Simulation summary

Within HSE06, AlN (wurtzite), La content 16.7% of all cation sites, La in alternate (0001) layers only (no external stress, supercell composition Al₄₀La₈N₄₈) is found to have a longitudinal sound velocity v_33^D of 8.89 km/s. (Ga, Lu)-codoped w-AlN with Ga on 8.33% and Lu on 8.33% of cation sites (no applied stress, one SQS realization with cell contents Al₄₀Ga₄Lu₄N₄₈) was studied in PBEsol, where its longitudinal sound velocity v_33^D equals 8.89 km/s. La-substituted wurtzite AlN (16.7% cation-site substitution) (no applied stress, one SQS realization with cell contents Al₄₀La₈N₄₈) was studied in PBEsol, where its longitudinal sound velocity v_33^D equals 8.45 km/s. wurtzite AlN with Ca on 8.33% of the cation sites and Zr on 8.33% of the cation sites ((0001) film at +1% biaxial strain, one quasi-random Al40Ca4Zr4N48 cell) was studied in LDA (remark: not checked against measurements), where its longitudinal sound velocity v_33^D equals 9.12 km/s. (Li, B)-codoped w-ZnO with Li on 4.17% and B on 4.17% of cation sites (no applied stress, one SQS realization with cell contents Zn₄₄Li₂B₂O₄₈) was studied in r2SCAN (remark: not checked against measurements), where its longitudinal sound velocity v_33^D equals 6.50 km/s. AlN in the B4 (wurtzite) structure ((0001) layer biaxially strained by -2%) was studied in r2SCAN (remark: not checked against measurements), where its longitudinal sound velocity v_33^D equals 11.67 km/s. wurtzite AlN with Li on 4.17% of the cation sites and V on 4.17% of the cation sites (stress-free, one quasi-random Al44Li2V2N48 cell) was studied in HSE06, where its longitudinal sound velocity v_33^D equals 10.57 km/s. Within PBEsol, wurtzite GaN with In on 8.33% of the cation sites ((0001) film at +3% biaxial strain, one quasi-random Ga44In4N48 cell) (remark: not checked against measurements) is found to have a longitudinal sound velocity v_33^D of 7.31 km/s. Ga-substituted wurtzite Al₀.₇₅Sc₀.₂₅N (8.33% cation-site substitution) ((0001) film, in-plane biaxial strain -2%, a single quasi-random Al₃₂Sc₁₂Ga₄N₄₈ configuration) was studied in r2SCAN (remark: not checked against measurements), where its longitudinal sound velocity v_33^D equals 9.50 km/s. (Zn, Hf)-codoped w-AlN with Zn on 8.33% and Hf on 8.33% of cation sites ((0001) film, in-plane biaxial strain -2%, a single quasi-random Al₄₀Zn₄Hf₄N₄₈ configuration) was studied in r2SCAN (remark: not checked against measurements), where its longitudinal sound velocity v_33^D equals 9.40 km/s. Within r²SCAN+rVV10, B-substituted wurtzite GaN (8.33% cation-site substitution) ((0001) film, in-plane biaxial strain +1%, a single quasi-random Ga₄₄B₄N₄₈ configuration) (remark: not checked against measurements) is found to have a longitudinal sound velocity v_33^D of 8.22 km/s. Within r²SCAN+rVV10, (Zn, Si)-codoped w-AlN with Zn on 16.7% and Si on 16.7% of cation sites (no applied stress, one SQS realization with cell contents Al₃₂Zn₈Si₈N₄₈) is found to have a longitudinal sound velocity v_33^D of 10.33 km/s. Within LDA, vacancy-compensated Na-doped wurtzite ZnO (Na on 4.17% of cation sites, vacancies on 2.08% of O sites) (no applied stress, one SQS realization with cell contents Zn₄₆Na₂O₄₇) (remark: not checked against measurements) is found to have a longitudinal sound velocity v_33^D of 6.29 km/s. Within r2SCAN, w-Al₀.₇₅Sc₀.₂₅N with 4.17% of the anion sites occupied by C and 4.17% by O (no applied stress, one SQS realization with cell contents Al₃₆Sc₁₂C₂N₄₄O₂) is found to have a longitudinal sound velocity v_33^D of 9.23 km/s. boron-doped wurtzite AlN (16.7% of cation sites) with dopants filling consecutive basal planes in turn (no external stress, supercell composition Al₄₀B₈N₄₈) was studied in r2SCAN, where its longitudinal sound velocity v_33^D equals 11.54 km/s. Within LDA, Cd-substituted wurtzite ZnO (25% cation-site substitution) ((0001) film, in-plane biaxial strain +2%, a single quasi-random Zn₃₆Cd₁₂O₄₈ configuration) (remark: not checked against measurements; the gap is narrow, which makes responses unsure) is found to have a longitudinal sound velocity v_33^D of 5.52 km/s. Within HSE06, wurtzite AlN with Mg on 8.33% of the cation sites and Si on 8.33% of the cation sites (stress-free, one quasi-random Al40Mg4Si4N48 cell) is found to have a longitudinal sound velocity v_33^D of 10.90 km/s. Within PBEsol, wurtzite Al0.75Sc0.25N with Hf on 6.25% of the cation sites and compensating vacancies on 2.08% of the cation sites ((0001) film at -1% biaxial strain, one quasi-random Al32Sc12Hf3N48 cell) (remark: not checked against measurements) is found to have a longitudinal sound velocity v_33^D of 8.09 km/s. Ga-substituted wurtzite Al₀.₆₇Sc₀.₃₃N (8.33% cation-site substitution) ((0001) film, in-plane biaxial strain +2%, a single quasi-random Al₂₈Sc₁₆Ga₄N₄₈ configuration) was studied in LDA (remark: not checked against measurements), where its longitudinal sound velocity v_33^D equals 8.03 km/s. Within LDA, wurtzite Ga0.75Sc0.25N with B on 16.7% of the cation sites (stress-free, one quasi-random Ga28Sc12B8N48 cell) (remark: not checked against measurements) is found to have a longitudinal sound velocity v_33^D of 7.49 km/s. Within LDA, wurtzite Al₀.₆₇Sc₀.₃₃N with Hf on 2.08% of the cation sites and C on 2.08% of the anion sites (no applied stress, one SQS realization with cell contents Al₃₁Sc₁₆HfCN₄₇) is found to have a longitudinal sound velocity v_33^D of 8.24 km/s. Within PBEsol, wurtzite AlN with Zn on 16.7% of the cation sites and Zr on 16.7% of the cation sites ((0001) film at 0% biaxial strain, one quasi-random Al32Zn8Zr8N48 cell) (remark: not checked against measurements) is found to have a longitudinal sound velocity v_33^D of 8.12 km/s. In-substituted wurtzite Ga₀.₇₅Sc₀.₂₅N (16.7% cation-site substitution) (no applied stress, one SQS realization with cell contents Ga₂₈Sc₁₂In₈N₄₈) was studied in r²SCAN+rVV10 (remark: not checked against measurements), where its longitudinal sound velocity v_33^D equals 6.93 km/s. Within r²SCAN+rVV10, Ga-substituted wurtzite Al₀.₇₅Sc₀.₂₅N (16.7% cation-site substitution) ((0001) film, in-plane biaxial strain +3%, a single quasi-random Al₂₈Sc₁₂Ga₈N₄₈ configuration) (remark: not checked against measurements) is found to have a longitudinal sound velocity v_33^D of 8.37 km/s. (Ca, Ti)-codoped w-AlN with Ca on 16.7% and Ti on 16.7% of cation sites (no applied stress, one SQS realization with cell contents Al₃₂Ca₈Ti₈N₄₈) was studied in r²SCAN+rVV10, where its longitudinal sound velocity v_33^D equals 8.89 km/s. wurtzite AlN with Y on 25% of the cation sites, with the dopants confined to every second basal plane (stress-free, Al36Y12N48 cell) was studied in PBEsol, where its longitudinal sound velocity v_33^D equals 8.47 km/s. Within HSE06, wurtzite AlN with P on 4.17% of the anion sites (stress-free, Al48P2N46 cell) is found to have a longitudinal sound velocity v_33^D of 11.06 km/s. Within PBEsol, Y-substituted wurtzite Al₀.₇₅Sc₀.₂₅N (16.7% cation-site substitution) ((0001) film, in-plane biaxial strain -1%, a single quasi-random Al₂₈Sc₁₂Y₈N₄₈ configuration) (remark: not checked against measurements) is found to have a longitudinal sound velocity v_33^D of 7.84 km/s. Within LDA, wurtzite AlN with Si on 4.17% of the cation sites and C on 4.17% of the anion sites (stress-free, one quasi-random Al46Si2C2N46 cell) is found to have a longitudinal sound velocity v_33^D of 10.99 km/s. Within r2SCAN, boron-doped wurtzite AlN (25% of cation sites) with dopants filling consecutive basal planes in turn (no external stress, supercell composition Al₃₆B₁₂N₄₈) is found to have a longitudinal sound velocity v_33^D of 11.84 km/s. (Mg, Sn)-codoped w-AlN with Mg on 12.5% and Sn on 12.5% of cation sites (no applied stress, one SQS realization with cell contents Al₃₆Mg₆Sn₆N₄₈) was studied in r²SCAN+rVV10, where its longitudinal sound velocity v_33^D equals 9.46 km/s. Within HSE06, vacancy-compensated Ca-doped wurtzite Al₀.₇₅Sc₀.₂₅N (Ca on 18.8% of cation sites, vacancies on 6.25% of N sites) (no applied stress, one SQS realization with cell contents Al₂₇Sc₁₂Ca₉N₄₅) is found to have a longitudinal sound velocity v_33^D of 7.75 km/s.